Computed values

Within HSE06 hybrid DFT, Mo substituting for Si in Zn2SiO4 [I-42d] (1 in 6) is found to have a lattice parameter along the a axis of 7.056 Å, a lattice parameter c of 6.584 Å, an average distance from the dopant site to its 4 nearest neighbors of 1.901 Å and a change in cell volume per atom of 2.500 %.
Within HSE12s, monoclinic TlMoOCl$_{4}$ [C2, no. 5] is found to have a net spin moment of 0.14 Bohr magnetons per atom.
TaNi2Al5 [I4/mmm] was studied in r2SCAN+rVV10+SOC, where its average DOS within approximately ±0.4 eV of the Fermi level equals 0.288 states/eV per atom.
Within PET-MAD-S 1.6 (machine-learned potential), RuPdZnGa [F-43m] is found to have a bulk modulus B$_{0}$ of 184 GPa.
A Cd-for-Ga substitution in a sheet of GaHgTeI (substituted fraction x = 1/9) was studied in SCAN+rVV10 (remark: doubtful), where its valence band maximum below the vacuum level equals 5.44 eV.
Within r2SCAN meta-GGA, a Zr-for-Fe substitution in awaruite (FeNi$_{3}$) (substituted fraction x = 1/8) is found to have a lattice parameter along the a axis of 3.543 Å, an average distance from the dopant site to its 12 nearest neighbors of 2.584 Å and a change in cell volume per atom of 2.576 %.
The (100) surface of BaZn2AlGe [I4mm] (13.3 Å film) was studied in r2SCAN+SOC, where its average DOS within approximately ±0.2 eV of the Fermi level equals 0.362 states/eV per atom.
MgPt3Ga3 [R-3] was studied in GGA-PBEsol, where its frequency of the lowest Γ-point optical mode (negative values denote imaginary frequencies) equals 57.48 cm⁻¹.
Within PET-OMat-S (machine-learned potential), cubic AgMgP [F-43m, no. 216] is found to have a longitudinal sound velocity v$_{l}$ (polycrystalline) of 4.593 km/s, a transverse sound velocity v$_{t}$ of the polycrystalline aggregate of 2.611 km/s and a θ$_{D}$ from elastic constants of 322.6 K.
Within LDA+U, a neutral O vacancy (site 2 of 2) in Mg2PbMnO6 [R3] (40-atom cell) is found to have a net magnetic moment of the simulation cell (spin only) of 12 μB and a largest atomic spin magnetic moment of 2.968 μB.
Within BEEF-vdW, orthorhombic Al$_{4}$Cu$_{2}$AsPSe$_{4}$ [C222, no. 21] is found to have a bulk modulus B$_{0}$ of 65 GPa.
The (10-10) surface of Zr3IrRh2Zn3 [P-62m] (12.6 Å film) was studied in r2SCAN meta-GGA, where its surface energy σ equals 1.93 J m⁻².
The (10-11) surface of rhombohedral Rh$_{4}$Ru [R-3m, no. 166] (d$_{slab}$ = 9.2 Å) was studied in r2SCAN meta-GGA, where its calculated band gap equals 0.00 eV.
tetragonal MgCa$_{4}$ [I4/m, no. 87] was studied in GGA-PBEsol, where its frequency of the lowest Γ-point optical mode (negative values denote imaginary frequencies) equals 86.39 cm⁻¹.
The (110) surface of tetragonal Al$_{2}$MnTi [P4/mmm, no. 123] (d$_{slab}$ = 3.9 Å) was studied in HSE06 hybrid DFT (remark: doubtful: it includes the strain energy of another functional's geometry), where its surface energy σ equals 1.48 J m⁻².
The (100) surface of tetragonal CuHfGe$_{2}$ [P4/nmm, no. 129] (d$_{slab}$ = 3.8 Å) was studied in HISS+SOC (remark: doubtful: it includes the strain energy of another functional's geometry), where its surface energy σ equals 1.50 J m⁻².
The (11-20) surface of trigonal ordered Sr$_{0.5}$Ca$_{0.5}$AuGa [P-3m1, no. 164] (d$_{slab}$ = 6.8 Å) was studied in GGA-PBEsol, where its surface energy σ equals 1.06 J m⁻².
cubic NbFeBa$_{2}$O$_{6}$ [Fm-3m, no. 225] was studied in MGGAC (remark: not the ground state; doubtful), where its hole conductivity effective mass (directional harmonic mean) equals 0.715 m₀.
The (11-20) surface of rhombohedral TiBaF$_{6}$ [R-3m, no. 166] (d$_{slab}$ = 3.7 Å) was studied in HSE06 hybrid DFT, where its electron affinity χ equals 3.39 eV.
tetragonal AlInBaTe$_{4}$ [P4/nbm, no. 125] was studied in SevenNet-l3i5 (machine-learned potential), where its bulk modulus B$_{0}$ equals 22 GPa.
Pt substituting for Ge in NbGe2 [P3212] (1 in 18) was studied in GGA-PBEsol, where its energy of substitution equals 0.37 eV.
Within r2SCAN meta-GGA, the (100) surface of tetragonal AuCuLaGe$_{2}$ [I-4m2, no. 119] (d$_{slab}$ = 4.3 Å) is found to have a calculated band gap of 0.00 eV.
Within r2SCAN+D3(BJ), rhombohedral Ti$_{4}$MgS$_{8}$ [R-3m, no. 166] is found to have an average DOS within approximately ±0.4 eV of the Fermi level of 0.481 states/eV per atom.
Within HSE06 hybrid DFT, monoclinic ordered Sn$_{0.5}$Ge$_{0.25}$Si$_{0.25}$ [P2$_{1}$/m, no. 11] is found to have a volume of 27.8 Å^3/atom.
Within HSE06 hybrid DFT, the neutral Au vacancy (site 3 of 7) in orthorhombic CuAu$_{14}$Ge [Amm2, no. 38] (32-atom supercell) is found to have an average DOS within approximately ±0.4 eV of the Fermi level of 0.257 states/eV per atom.
NbPdGa [I4mm] was studied in TM, where its average DOS within approximately ±0.2 eV of the Fermi level equals 0.401 states/eV per atom and its mean Fermi velocity ⟨v$_{F}$⟩ equals 4.878 10⁵ m/s.
Neutral In on the Ag site (10-fold site) in trigonal In$_{4}$Ag$_{2}$Au$_{3}$ [P3m1, no. 156] (36 atoms per supercell, pure elements as reference) was studied in GGA-PBEsol, where its ΔE$_{f}$ equals -0.69 eV.
A Sn-for-Ga substitution (next to 12 Ga) in cubic Ga$_{7}$Hf [Fm-3m, no. 225] (substituted fraction x = 1/28) was studied in DFT-LDA (remark: doubtful: it includes the strain energy of another functional's geometry), where its energy of substitution equals 0.54 eV.
A (100) film of Rb2NaMnF6 (about 12 Å thick, with H for the outermost F) was studied in HSE06 hybrid DFT, where its largest atomic spin magnetic moment equals 3.680 μB.
Within PET-OMAD-S (machine-learned potential), ScHfZn2 [Fm-3m] (remark: without LO-TO splitting) is found to have a maximum zone-center phonon frequency (no LO-TO splitting) of 231 cm⁻¹.
A Hf-for-vanadium substitution in tetragonal Pt$_{6}$VTa [P4/mmm, no. 123] (substituted fraction x = 1/4) was studied in r2SCAN meta-GGA, where its net magnetic moment of the simulation cell (spin only) equals 7.313 μB and its largest atomic spin magnetic moment equals 2.211 μB.
Si substituting for Ge (5-fold site) in LaRuGe3 [I4mm] (1 in 15) was studied in rev-vdW-DF2, where its average DOS within approximately ±0.4 eV of the Fermi level equals 0.380 states/eV per atom.